First-principles data

With r2SCAN meta-GGA, we obtain for Ta at the Ti position (TaTi) in Hf$_2$TiSiC$_4$ [P3m1, no. 156] (sublattice concentration 1/4) (remark: doubtful) a total spin moment per cell of 0.250 Bohr magnetons and a largest single-site spin moment (m$_{max}$) of 0.010 Bohr magnetons.

Calculations on a neutral Cs vacancy in CsKIn2I4 [P2/m] (32-atom cell) with DFT-LDA yield a total spin moment per cell of 0.999 Bohr magnetons and a largest single-site spin moment (m$_{max}$) of 0.364 Bohr magnetons.

Calculations on Sb at the Sn position (SbSn) in magnesium thallium tin sulfide (MgTl$_2$SnS$_4$) [I$\bar{4}$2m, no. 121] (sublattice concentration 1/4) with DFT-LDA (remark: doubtful: the moment doesn't fit the electron count, so bands are partly filled on this k-mesh) yield a total spin moment per cell of 0.814 Bohr magnetons and a largest single-site spin moment (m$_{max}$) of 0.145 Bohr magnetons.

With r2SCAN meta-GGA, we obtain for Bi at the S position (BiS) (site 2 of 7) in Ag$_4$HgGe$_2$S$_7$ [Cc, no. 9] (sublattice concentration 1/14) (remark: doubtful) a total spin moment per cell of 0.999 Bohr magnetons.

With DSH, we obtain for vanadium at the Mo position in 2H-MoTe$_2$ (sublattice concentration 1/8) a total spin moment per cell of 1 Bohr magnetons and a largest single-site spin moment (m$_{max}$) of 1.996 Bohr magnetons.

With r2SCAN+D3(BJ)-ATM, we obtain for Li substituting for Nb in B-Nb2O5 [C2/c] (1 in 8) a total spin moment per cell of 4 Bohr magnetons and a largest single-site spin moment (m$_{max}$) of 1.380 Bohr magnetons.

With DFT (PBEsol), we obtain for P substituting for O (site 2 of 3) in clinopyroxene MgGeO3 [C2/c] (1 in 24) a total spin moment per cell of 1 Bohr magnetons and a largest single-site spin moment (m$_{max}$) of 0.346 Bohr magnetons.

Calculations on a neutral Mg vacancy (VMg) (site 2 of 3) in magnesium cadmium zinc sulfide (Mg$_6$CdZnS$_8$) [P4/mmm, no. 123] (periodic cell with 32 atoms) with DFT (PBEsol) (remark: doubtful: the moment doesn't fit the electron count, so bands are partly filled on this k-mesh) yield a total spin moment per cell of 1.455 Bohr magnetons and a largest single-site spin moment (m$_{max}$) of 0.144 Bohr magnetons.

With B3PW91, we obtain for La at the Ti position (LaTi) in LT-TiPtGe (sublattice concentration 1/8) (remark: doubtful) a total spin moment per cell of 0.249 Bohr magnetons and a largest single-site spin moment (m$_{max}$) of 0.026 Bohr magnetons.

With rMS-RPBEl, we obtain for an Au dopant on a Hg site in Cs2HgSnTe4 [I-42m, No. 121] (1 in 4) a total spin moment per cell of 0.997 Bohr magnetons and a largest single-site spin moment (m$_{max}$) of 0.171 Bohr magnetons.

With r2SCAN meta-GGA, we obtain for zinc incorporated on the manganese sublattice (ZnMn) in A-site-ordered perovskite Al4Mn3YO12 (1 in 6) (remark: not the ground state; doubtful) a total spin moment per cell of 19 Bohr magnetons.

Calculations on Ga substituting for Sn in CaBi2SnO6 [R3] (1 in 4) with r2SCAN meta-GGA yield a total spin moment per cell of 1 Bohr magnetons and a largest single-site spin moment (m$_{max}$) of 0.056 Bohr magnetons.